r2SCAN+rVV10 run on NaAgMnTe2 (space group P3m1), As substituting for Te (next to 1 Ag and 3 Mn), 1 in 12 (remark: not the ground state) finished: net μ_spin per cell = 29.01 μ_B, max. atomic spin moment m_s = 4.526 μ_B